First-principles data

Task: estimate the HSE06 ΔSCF on r²SCAN geometries result for an In atom (neighbours O at 2.08, 2.13, 2.16 and 2.20 Å; H at 1.85 Å; nearest metal Zn at 2.81 Å; 1.85 Å from the defect) at interstitial H (charge -1; as H on metal; nearest metals In at 1.9 Å, Zn at 1.9 Å, Zn at 3.0 Å, In at 3.1 Å and In at 3.3 Å) in amorphous In-Ga-Zn oxide (In:Ga:Zn = 5:1:6) (remark: not checked against measurements; a learned potential made the glass; usually not the lowest form at this charge; without the cell's charged background, about 0.2 eV higher per unit of positive charge).
Answer: In 3d BE shift vs. mean In BE of the defect-free film -0.19 eV

Task: estimate the LAK on r²SCAN geometries result for a Ga atom (bonded to 5 O; 3.89 Å from the defect) at interstitial H (charge -1; as a hydroxyl; nearest metals Ga at 2.4 Å, Ga at 2.4 Å, Ga at 2.8 Å, Ga at 3.0 Å and Ga at 3.3 Å) in am-Ga2O3 (remark: such values missed their lab check; a learned potential made the glass; metals trap two of the electrons, and in HSE06 such forms are almost never as stable as charge +1; includes a lasting rearrangement of the glass).
Answer: NQCC C_Q for Ga-71 -7.2 MHz

Task: estimate the r²SCAN on HSE06 geometries result for C on Al's site in α-Al2O3 (R-3c) (charge 0, spin 1/2, about C3 symmetry, nucleus: Al with 6 O at 1.86 to 1.96 Å, 5.72 Å from the atom with the most spin, mean of 3 alike) (remark: the isotropic part lacks core polarization).
Answer: isotropic hyperfine parameter a for ²⁷Al 2.36 MHz and axial part b of the aluminum-27 hyperfine interaction (A∥ = A_iso + 2b) 0.22 MHz

Task: estimate the LAK on r²SCAN geometries result for a Zn atom (bonded to 4 O; 3.19 Å from the defect) at interstitial H (charge -1; as a hydroxyl; nearest metals In at 2.5 Å, Zn at 2.5 Å, In at 2.8 Å, Ga at 2.9 Å and In at 3.0 Å) in low-density amorphous InGaZnO4 (4.75 g/cm³) (remark: such values missed their lab check; a learned potential made the glass; metals trap two of the electrons, and in HSE06 such forms are almost never as stable as charge +1; the sign means little, as η is near 1).
Answer: C_Q (e²qQ/h) of ⁶⁷Zn 18.1 MHz

Q: What does DFT (r2SCAN) give for a strontium atom occupying a titanium lattice site in rutile (TiO2)?
A: The number of unpaired electrons per defect of charge 0 is 0.0, the number of unpaired electrons per defect of charge -1 is 1 and the number of unpaired electrons per defect of charge -2 is 0.0.

Task: estimate the DFT (r2SCAN) result for cation-codoped polar orthorhombic ZrO2 containing Y (12.5% of cation sites) and W (6.25% of cation sites) (relaxed lattice parameters and positions (zero stress), one Zr26Y4W2O64 SQS, no configurational averaging).
Answer: mean strain-clamped static permittivity, electronic plus ionic 27.3, static dielectric constant along the long a axis at fixed strain 21.9, ε_b at fixed strain (static) 30.5 and ε_33^S (static, polar axis c) 29.4

Task: estimate the DFT (LDA) result for rutile-structured TiO2 with 2 aluminum substituted for titanium and 1 missing oxygen atom per 16 formula units (single-domain (101) thin film coherent with SnO2, at 0 K and constant strain, energetically preferred among sampled configurations, P1 structure, axes of the rutile parent cell) (remark: the same calculation in r2SCAN+rVV10 missed its lab check; the rutile cell can't hold a distortion that may lower it; for one orientation of the dopants; undoped rutile TiO2 comes out much too soft).
Answer: lowest principal static k-value 31.3, principal static dielectric constant ε_2 (ε_1 ≤ ε_2 ≤ ε_3) 81.1 and static dielectric constant κ along the highest-permittivity principal axis 209

Task: estimate the DD-r²SCAN result for Cu on Si's site in α-quartz SiO2 (P3221) (in its lowest form at each charge) (remark: the supercell may bias an open shell's anisotropy; a doubtful electronic state; not checked against measurements).
Answer: rate of change of formation energy with (001) in-plane biaxial tensile strain at charge 0 -29 meV/%, minimum ∂E_form/∂ε over orientations, uniaxial tension along [100] with lateral relaxation, charge state 0 -21 meV/% and rate of change of the formation energy with uniaxial-stress tensile strain along [100], q = 0, highest value over orientations 5 meV/%

Q: What does PBEsol on r²SCAN geometries give for substitutional Cr on the Cu site at the maximum of the generalized stacking fault energy (GSFE) curve for 1/2[1-10] slip on the (110) plane in cubic Cu (Fm-3m) (remark: not checked against measurements)?
A: The segregation energy at the site closest to the fault plane (negative = bound) is 0.093 eV and the segregation energy at the lowest-energy site near the fault (negative = bound) is -0.031 eV.

Task: estimate the DFT (r2SCAN) result for a tantalum atom occupying a silicon lattice site in 4H-SiC (P63mc) (charge-state-specific ground-state geometry) (remark: not checked against measurements).
Answer: minimum principal component of the elastic dipole tensor, charge state -1, Fermi level at the valence band maximum (positive for expansion) 8.0 eV, P_2 (principal elastic dipole components ordered P_1 ≤ P_2 ≤ P_3, positive = expansive), q = -1, E_F = E_VBM 15.7 eV and maximum eigenvalue of the elastic dipole tensor P_ij for q = -1 and E_F = E_VBM (positive = expansive) 15.7 eV

Task: estimate the r²SCAN+rVV10 result for a Co cluster of 2 atoms on the Si(111) surface, each top Si site bearing a single CH3 (putative global minimum, unreacted with the surface) (remark: this method missed its lab check; an atom lies within the surface; may include a change of the surface itself; a much lower form may have been missed; the flat form isn't level).
Answer: energy gain per atom on clustering of isolated adatoms (positive if clustering is favorable) 0.33 eV and E_(N−1) + E_1 − E_N (adsorbed clusters and isolated adatom) 0.65 eV

Task: estimate the hybrid DFT (HSE06) result for a cobalt atom occupying a hafnium lattice site in monoclinic HfO2 (P21/c) (charge +2, spin 3/2, about C1 symmetry, nucleus: O with 1 Co at 1.93 Å and 3 Hf at 2.22 to 2.67 Å, 1.93 Å from the atom with the most spin) (remark: a lower, rearranged state exists; the ground state is unsure).
Answer: isotropic ¹⁷O HFCC -8.31 MHz, b(¹⁷O) in A∥ = a + 2b -7.30 MHz, nuclear quadrupole coupling constant of ¹⁷O -4.68 MHz, asymmetry parameter η 0.78, Voronoi spin population of the atom 0.123 electrons and s-orbital spin population in the atom's PAW sphere 0.004 electrons

Q: What does DFT (r2SCAN) give for interstitial H in amorphous Ga-Zn oxide (Ga:Zn = 1:2) (charge +1, as a hydroxyl whose O is bonded to Zn at 1.87 Å, Zn at 1.93 Å, with the next O 1.85 Å from H) (remark: a learned potential made the glass; this method's wavenumbers just missed their lab check)?
A: The harmonic O-H stretching frequency is 3572 cm^-1, the oxygen–hydrogen bond length is 0.972 Å and the net charge on H by Bader partitioning is 0.62 e.

Task: estimate the r²SCAN + spin-orbit coupling + Boltzmann transport result for YNi2Si2 (I4/mmm) (remark: the same calculation in r2SCAN missed its lab check).
Answer: electrical resistivity due to phonon scattering at 373 K, current along a 26.8 uOhm cm, electron-phonon resistivity at 373 K along [001] 15.1 uOhm cm and direction-averaged phonon-limited resistivity at 373 K 21.3 uOhm cm

Q: What does HSE06 ΔSCF give for an O atom (bonded to 3 Hf at 2.05 to 2.14 Å; 3.8 Å from the defect's centre; 4.1 Å into the amorphous HfO2 from the interface) at interstitial H (charge -1; 4.2 Å into the amorphous HfO2 from the interface) in a stack of amorphous HfO2 on amorphous Al2O3 (remark: atoms' shifts narrowly missed their lab check; one small model of the interface; includes a wider rearrangement of the stack)?
A: The O 1s core-electron binding energy shift (ΔCEBE), zeroed at the interior average of the amorphous HfO2 film without the defect is -0.46 eV.

Q: What does rev-vdW-DF2 give for SiF on Ru(0001)?
A: The nearest-neighbour Si_ads–Ru_surf distance is 2.36 Å and the fluorine–silicon bond length in the adsorbate is 1.60 Å.

Q: What does ωB97M-V//ωB97X-D3(BJ) give for the ionizing electron–Y(SH)3 collision producing Y(SH)2 + SH⁺ + 2e in the gas phase (remark: not checked against measurements)?
A: The reaction threshold energy from thermochemistry at 0 K is 14.52 eV.

Task: estimate the r²SCAN+rVV10 result for CF2/monolayer WS2, freestanding (adsorbed as the whole molecule, 0.72 per square nanometre).
Answer: Bader charge on the adsorbate (net, positive for electron loss) -0.02 e and adsorption-induced vacuum level shift -0.06 eV

Q: What does rev-vdW-DF2 give for the reaction NH* + O* → OH* + N* on N/Ti-terminated TiN(100)?
A: The N-H bond length in the transition state (breaking bond) is 1.31 Å, the r(H···O) of the newly forming bond in the transition structure is 1.23 Å, the ν‡ (magnitude of the imaginary frequency, fixed slab) is 1307 cm^-1, the net atomic Bader charges summed over the adsorbate in the transition state is -1.35 e and the zero-point energy correction to the forward activation energy is -0.07 eV.

Task: estimate the LAK on r²SCAN geometries result for an O atom (bonded to 2 In and 1 Ga; 2.93 Å from the defect) at an O vacancy (charge 0; the missing O was bonded to 3 In and 1 Ga; nearest metals Ga at 1.7 Å, In at 2.0 Å, In at 2.5 Å, In at 2.7 Å and In at 3.2 Å) in amorphous In-Ga-O with In:Ga = 1:1 (remark: such values missed their lab check; a learned potential made the glass; it may ionize in a larger cell).
Answer: C_Q(¹⁷O) 4.91 MHz

Q: What does PBEsol ΔSCF on r²SCAN+rVV10 geometries give for a C atom (in C4H10Al; bonded to 3 H and C; 3.3 Å above the adsorbate-free surface's top heavy atom) of reacted AlEt3 (split into C4H10Al (on Mo) and C2H5 (on Mo)) on clean Mo(110) surface (coverage = 0.89/nm2) (remark: its lab check passed, but had no case like this; other products may be lower)?
A: The BE(C 1s) relative to the Fermi edge with single-line experimental calibration is 284.55 eV.

Task: estimate the LAK on r²SCAN geometries result for an O atom (bonded to 4 Zn; 3.53 Å from the defect) at an O vacancy holding two H (charge +2; as one H on metal and a hydroxyl; the missing O was bonded to 1 In and 3 Zn; nearest metals Zn at 1.9 Å, Zn at 1.9 Å, In at 2.4 Å, Zn at 2.5 Å and Zn at 3.0 Å) in amorphous In-Zn-O with In:Zn = 1:3 (remark: such values missed their lab check; a learned potential made the glass).
Answer: C_Q(¹⁷O) -1.40 MHz

Task: estimate the PBE0-D3(BJ)/SMD//B3LYP-D4 result for the aqueous cleavage of the Si-N bond of Si(NHSiH3)2F-NHSiH3 (a cluster model of silicon nitride) by HO2⁻ (keeping its O-O bond) (3 additional explicit water molecules, 1 M etchant, associative mechanism) (remark: this method missed its lab check; ωB97M-V's Si-N barriers are far below those from measured etch rates).
Answer: largest free energy barrier at 25 °C measured from the reactants or any preceding minimum 36.9 kJ/mol and log10 of the reaction rate per bond in 1/s from the Eyring equation at 25 °C with 1 M etchant 6.3

Q: What does PBE0-D3(BJ)//ωB97X-D3(BJ) give for the gas-phase abstraction Ir(MeCp)(cod) + H → Ir(cyclo[CH2CH2CHCHCH2CHCHCH])(MeCp) + H2 (cod: 1,5-cyclooctadiene) (remark: the same calculation in ωB97M-V missed its lab check on activation energies)?
A: The enthalpic barrier at 298 K from infinitely separated reactants along the doublet reaction path is 0.7 kJ/mol.